Computed values

ωB97M-V/SMD//B3LYP-D4 gives In–N bond cleavage in InCl$_2$(H$_2$O)-NH$_2$ (a cluster model of InN) by HBr in aqueous solution (microsolvated by 3 additional H2O, c(preassociated etchant) = 1 mol/L, entering ligand first adds to the metal center) (remark: this method missed its lab check; the vibrations don't confirm a saddle; includes the metal's uptake of water; the metal may hold too few waters) a TS1 electronic energy relative to the free reactants (In-Br bond forms) of -99.8 kJ/mol.
ωB97M-V/SMD//B3LYP-D4 gives the aqueous cleavage of the Ge-Si bond of Ge(OSiH3)(SiH3)2-SiH3 (a cluster model of SiGe under its native oxide) by F⁻ (microsolvated by 3 extra waters, 1 mol/L etchant, associative route) (remark: this method missed its lab check; no saddle was found, so a constrained structure stands in for it) a TS1 electronic energy relative to the free reactants (Ge-F bond forms) of -18.6 kJ/mol.
ωB97M-V/SMD//B3LYP-D4 gives the reaction of the F⁻ anion with GeH$_2$(SiH$_3$)–OH (model compound for SiGe) that cleaves the Ge–O linkage in water (microsolvated by 3 extra waters, 1 mol/L etchant, associative route) (remark: this method missed its lab check; no saddle was found, so a constrained structure stands in for it) a TS1 electronic energy relative to the free reactants (Ge-F bond forms) of -9.8 kJ/mol and a ΔE(TS3, Ge–O cleavage) relative to isolated reactants of 31.3 kJ/mol.
ωB97M-V/SMD//B3LYP-D4 predicts that F⁻-mediated hydrolysis of the Si–O linkage in the SiO$_2$ model compound SiF$_3$-OSiH$_3$ under aqueous conditions (microsolvated by 3 extra waters, 1 mol/L etchant, associative route) (remark: this method missed its lab check; no saddle was found, so a constrained structure stands in for it) has a TS1 electronic energy relative to the free reactants (Si-F bond forms) of -26.1 kJ/mol.
ωB97M-V/SMD//B3LYP-D4 predicts that Ge-Ge bond breaking by NH$_3$ in aqueous germanium etching (cluster model GeH$_2$(GeH$_3$)-GeH$_3$) (1 M etchant, +3 explicit H2O, direct reaction, no adduct formed) (remark: this method missed its lab check; no saddle was found, so a constrained structure stands in for it) has an electronic energy of the first transition state relative to the separated reactants (Ge-N forms and Ge-Ge breaks) of 81.7 kJ/mol and an E$_{el}$(TS2, Ge–O forming) − E$_{el}$(separated reactants) of 85.3 kJ/mol.
ωB97M-V/SMD//B3LYP-D4 predicts that the aqueous cleavage of the Si-Cl bond of Si(SiH3)3-Cl (a cluster model of silicon after a halogen's etch) by water (helped by NH3) (3 further explicit waters, etchant at 1 mol/L, associative path) (remark: this method missed its lab check; no saddle was found, so a constrained structure stands in for it) has a TS1 electronic energy relative to the free reactants (Si-O bond forms) of -30.4 kJ/mol.
ωB97M-V/SMD//B3LYP-D4 gives the reaction of the F⁻ anion with GeF$_3$–SnH$_3$ (model compound for GeSn) that cleaves the Ge–Sn linkage in water (microsolvated by 3 extra waters, 1 mol/L etchant, associative route) (remark: this method missed its lab check; no saddle was found, so a constrained structure stands in for it) a TS1 electronic energy relative to the free reactants (Ge-F bond forms) of -31.9 kJ/mol.
ωB97M-V/SMD//B3LYP-D4 predicts that the aqueous oxidation of the Ga-P bond of Ga(OH)2(H2O)-PH2 (a cluster model of GaP) by Cl2 (3 further explicit waters, etchant at 1 mol/L, multistep oxidation) (remark: this method missed its lab check; no saddle was found, so a constrained structure stands in for it; includes the metal's uptake of water; the metal may hold too few waters) has an electronic energy of the first transition state relative to the separated reactants (P-Cl forms and Cl-Cl breaks) of -53.1 kJ/mol and an E$_{el}$(TS2, P–Cl forming) − E$_{el}$(separated reactants) of -274.3 kJ/mol.
ωB97M-V/SMD//B3LYP-D4 predicts that the reaction of the F⁻ anion with SiF$_3$–OSiF$_3$ (model compound for SiO$_2$) that cleaves the Si–O linkage in water (microsolvated by 3 extra waters, 1 mol/L etchant, associative route) (remark: this method missed its lab check; no saddle was found, so a constrained structure stands in for it) has a TS1 electronic energy relative to the free reactants (Si-F bond forms) of -20.7 kJ/mol.
ωB97M-V/SMD//B3LYP-D4 predicts that Ge–H bond rupture by F⁻(aq) in the Ge model cluster Ge(GeH$_3$)$_2$(OH)–H (1 M etchant, +3 explicit H2O, direct reaction, no adduct formed) (remark: this method missed its lab check; no saddle was found, so a constrained structure stands in for it) has an electronic energy of the first transition state relative to the separated reactants (Ge-F forms and Ge-H breaks) of 83.7 kJ/mol.
ωB97M-V/SMD//B3LYP-D4 gives aqueous-phase silicon–nitrogen bond hydrolysis assisted by NH$_3$ in silicon nitride modeled as the SiF$_3$-N(SiH$_3$)$_2$ cluster (microsolvated by 3 extra waters, 1 mol/L etchant, associative route) (remark: this method missed its lab check; no saddle was found, so a constrained structure stands in for it) a TS1 electronic energy relative to the free reactants (Si-O bond forms) of -25.1 kJ/mol.
ωB97M-V/SMD//B3LYP-D4 predicts that the Si–Si oxidation reaction between the HO$_2$⁻ anion and the SiHF$_2$–SiH$_3$ molecular cluster model of silicon in water (3 extra explicit H2O, [etchant] = 1 M, multistep oxidation pathway) (remark: this method missed its lab check; no saddle was found, so a constrained structure stands in for it) has a TS1 electronic energy relative to the free reactants (Si-O bond forms) of -31.3 kJ/mol.
ωB97M-V/SMD//B3LYP-D4 gives Si-H bond cleavage in Si(GeH$_3$)$_2$F-H (SiGe cluster model) by aqueous HF$_2$⁻ (microsolvated by 3 extra waters, 1 mol/L etchant, associative route) (remark: this method missed its lab check; no saddle was found, so a constrained structure stands in for it) an electronic energy ΔE of transition state 1 (hydrogen transfer and Si–F bond formation) referenced to the free reactants of -23.2 kJ/mol.
ωB97M-V/SMD//B3LYP-D4 gives the aqueous cleavage of the Ga-N bond of Ga(OH)2(H2O)-NHGa(OH)2(H2O) (a cluster model of GaN) by HCl (3 further explicit waters, etchant at 1 mol/L, its parts already together, a path on which the metal first binds the new group) (remark: this method missed its lab check; no saddle was found, so a constrained structure stands in for it; includes the metal's uptake of water; the metal may hold too few waters; forms with a further bridge, which can be much lower, were left out) a TS1 electronic energy relative to the free reactants (Ga-Cl bond forms) of -87.1 kJ/mol.